- Ti2BiN [P63/mmc]: r²SCAN Ti 3d PDOS at EF (states/eV/Ti atom) 0.65, Bi 6s PDOS at EF (states/eV/Bi atom) 0.015, Bi 6p PDOS at EF (states/eV/Bi atom) 0.34, N 2p PDOS at EF (states/eV/N atom) 0.057
- L10 PtZn [P4/mmm]: r²SCAN Pt 5d PDOS at EF (states/eV/Pt atom) 0.17, Zn 3d PDOS at EF (states/eV/Zn atom) 0.008
- La2CoCuN [P4/mmm]: r²SCAN La 5d PDOS at EF (states/eV/La atom) 0.71, La 4f PDOS at EF (states/eV/La atom) 0.098, Co 3d PDOS at EF (states/eV/Co atom) 0.63, Cu 3d PDOS at EF (states/eV/Cu atom) 0.10, N 2p PDOS at EF (states/eV/N atom) 0.090
- Hf6IrTe2 [P-62m]: r²SCAN Hf 5d PDOS at EF (states/eV/Hf atom) 0.65, Ir 5d PDOS at EF (states/eV/Ir atom) 0.23, Te 5s PDOS at EF (states/eV/Te atom) 0.012, Te 5p PDOS at EF (states/eV/Te atom) 0.040
- CaSc2In3 [P4/mmm]: r²SCAN Ca 3d PDOS at EF (states/eV/Ca atom) 0.42, Sc 3d PDOS at EF (states/eV/Sc atom) 1.27, In 5s PDOS at EF (states/eV/In atom) 0.042, In 5p PDOS at EF (states/eV/In atom) 0.25
- Sc4Mo2Sn3C3 [C2/c]: r²SCAN Sc 3d PDOS at EF (states/eV/Sc atom) 0.21, Mo 4d PDOS at EF (states/eV/Mo atom) 0.56, Sn 5s PDOS at EF (states/eV/Sn atom) 0.017, Sn 5p PDOS at EF (states/eV/Sn atom) 0.15, C 2p PDOS at EF (states/eV/C atom) 0.070
- Cs2Np2PuTe6 [C2/m]: r2SCAN+rVV10 Np 6d PDOS at EF (states/eV/Np atom) 0.044, Np 5f PDOS at EF (states/eV/Np atom) 0.099, Pu 6d PDOS at EF (states/eV/Pu atom) 0.010, Pu 5f PDOS at EF (states/eV/Pu atom) 0.60, Te 5s PDOS at EF (states/eV/Te atom) 0.001, Te 5p PDOS at EF (states/eV/Te atom) 0.037
- La5SbTe5 [C2/m]: r2SCAN+rVV10 La 5d PDOS at EF (states/eV/La atom) 0.63, La 4f PDOS at EF (states/eV/La atom) 0.098, Sb 5s PDOS at EF (states/eV/Sb atom) 0.002, Sb 5p PDOS at EF (states/eV/Sb atom) 0.067, Te 5s PDOS at EF (states/eV/Te atom) 0.001, Te 5p PDOS at EF (states/eV/Te atom) 0.050
- Mg4Ir2B3 [C2/m]: r²SCAN Ir 5d PDOS at EF (states/eV/Ir atom) 0.30, B 2p PDOS at EF (states/eV/B atom) 0.27
- Ta2Ru3Pt3 [Pmmm]: r²SCAN Ta 5d PDOS at EF (states/eV/Ta atom) 0.18, Ru 4d PDOS at EF (states/eV/Ru atom) 0.61, Pt 5d PDOS at EF (states/eV/Pt atom) 0.25
- cementite-type triiron boride: r²SCAN Fe 3d PDOS at EF (states/eV/Fe atom) 0.45, B 2p PDOS at EF (states/eV/B atom) 0.19
- LiAc3Fe2O9 [P-3m1]: r2SCAN+U Fe 3d PDOS at EF (states/eV/Fe atom) 0.14, Ac 6d PDOS at EF (states/eV/Ac atom) 0.001, Ac 5f PDOS at EF (states/eV/Ac atom) 0.004, O 2p PDOS at EF (states/eV/O atom) 0.10
- ZrNiIr2 [P4/mmm]: r²SCAN Zr 4d PDOS at EF (states/eV/Zr atom) 0.18, Ni 3d PDOS at EF (states/eV/Ni atom) 0.76, Ir 5d PDOS at EF (states/eV/Ir atom) 0.81
- Sc4AlC2S [P-6m2]: r²SCAN Sc 3d PDOS at EF (states/eV/Sc atom) 0.27, Al 3p PDOS at EF (states/eV/Al atom) 1.09, C 2p PDOS at EF (states/eV/C atom) 0.024, S 3p PDOS at EF (states/eV/S atom) 0.003
- Nb3MoMn8 [P1]: r²SCAN Nb 4d PDOS at EF (states/eV/Nb atom) 0.89, Mo 4d PDOS at EF (states/eV/Mo atom) 0.89, Mn 3d PDOS at EF (states/eV/Mn atom) 0.56
- SrPtBi [P-6m2]: r2SCAN+rVV10 Sr 4d PDOS at EF (states/eV/Sr atom) 0.24, Pt 5d PDOS at EF (states/eV/Pt atom) 0.31, Bi 6s PDOS at EF (states/eV/Bi atom) 0.027, Bi 6p PDOS at EF (states/eV/Bi atom) 0.63